First-principles data

Task: estimate the HSE06+D3(BJ)-ATM result for hafnon (hafnium(IV) silicate).
Answer: computed widest gap in the density of states around E_F 7.113 eV and computed HOMO-LUMO energy gap ΔE_HL 7.113 eV
Experimentally, HfSiO4 (amorphous) has a band gap of 6.0 eV.

Q: What does PBE+rVV10L give for a sheet of Al4Te2SeS?
A: The computed widest gap in the density of states around E_F is 1.232 eV and the computed HOMO-LUMO energy gap ΔE_HL is 1.232 eV.

Q: What does hybrid DFT (HSE06) give for a neutral O interstitial defect (O_i) in Sn3GeSi2 [P3m1] (24-atom cell)?
A: The computed widest gap in the density of states around E_F is 0.766 eV and the computed HOMO-LUMO energy gap ΔE_HL is 0.766 eV.

Task: estimate the DFT (r2SCAN) result for a neutral Cd monovacancy (VCd) (site 3 of 4) in Cd4Zn4STe7 [P1] (32-atom cell).
Answer: computed widest gap in the density of states around E_F 1.250 eV and computed HOMO-LUMO energy gap ΔE_HL 0.000 eV

Q: What does optB88-vdW give for Hg substituting for Li (site 1 of 2) in Li2H2SeO5 [P21] (25% Hg)?
A: The computed widest gap in the density of states around E_F is 2.050 eV and the computed HOMO-LUMO energy gap ΔE_HL is 0.000 eV.

Task: estimate the r2SCAN+D4 result for the neutral N self-interstitial (N_i) in 2H-aluminium nitride (48-atom cell).
Answer: computed widest gap in the density of states around E_F 2.363 eV and computed HOMO-LUMO energy gap ΔE_HL 1.068 eV
In experiments on undoped AlN (adamantine, P63mc), the band gap is 6.2 eV (300 K).

Q: What does DFT (PBE) give for a Sn-on-In substitution (SnIn) (site 2 of 2) in indium aluminum phosphide InAl2P3 [Cm] (1 in 6)?
A: The computed widest gap in the density of states around E_F is 1.250 eV and the computed HOMO-LUMO energy gap ΔE_HL is 0.000 eV.

Q: What does HSE06@PBE give for neutral S on the Te site (STe) (site 1 of 2) in InGa3Te2S2 [P3m1] (32-atom cell)?
A: The computed widest gap in the density of states around E_F is 0.560 eV and the computed HOMO-LUMO energy gap ΔE_HL is 0.560 eV.